DFT results

Formula  Symmetry  System  Theory  Remark  Isotropic component of the ¹⁸³W hyperfine interaction [MHz]
ordered Hf0.5Zr0.5O2  Pc  W substituting for Hf adjacent to Al substituting for Zr, polar orthorhombic phase, Hf and Zr in alternate (001) planes, charge +2, spin 1/2, about C1 symmetry, nucleus: W with 7 O at 1.83 to 2.20 Å, part of the defect, 3.27 Å from the atom with the most spin  DD-PBE0 on HSE06 geometries  transition-metal guests' couplings missed their lab check; the PAW potential made test molecules' isotropic parts too large; the isotropic part lacks core polarization  -1.59